Computed values

SnGeSe2, ultrathin sheet; rev-vdW-DF2; E_vac − E_VBM: 4.95 eV
gallium telluride (GaTe), ultrathin sheet; r²SCAN; E_vac − E_VBM: 5.51 eV
WMoTe4, sheet; HSE06; E_vac − E_VBM: 5.10 eV
W2SSe3, ultrathin sheet; PBEsol (remark: doubtful); E_vac − E_VBM: 5.43 eV
In3GaTe2Se2, ultrathin sheet, +2% uniaxial strain in its plane, at right angles to a shortest lattice vector, other dimensions held; LDA (remark: doubtful); E_vac − E_VBM: 5.74 eV
Hf2SnS3Se3, ultrathin sheet; SCAN (remark: doubtful); E_vac − E_VBM: 6.42 eV
Sb2Te3, sheet, +0.5% biaxial strain in its plane; HSE06@PBE (remark: doubtful: the step to a band edge, which was taken from another method's bands, may not hold here); E_vac − E_VBM: 5.03 eV
Mo2SSe3, ultrathin sheet, +3.2% uniaxial strain along a shortest lattice vector, other dimensions held; HSE06@PBE (remark: doubtful); E_vac − E_VBM: 5.45 eV
Sr5SnO6, ultrathin sheet; HSE06@PBE (remark: doubtful); E_vac − E_VBM: 2.41 eV
Sn2Ge2SeTe3, ultrathin sheet, -0.8% biaxial strain in its plane; rev-vdW-DF2 (remark: doubtful); E_vac − E_VBM: 3.97 eV
BiSb3Te6, ultrathin sheet; PBE; E_vac − E_VBM: 5.12 eV
SnBiSbS4, ultrathin sheet; LDA (remark: doubtful); E_vac − E_VBM: 6.12 eV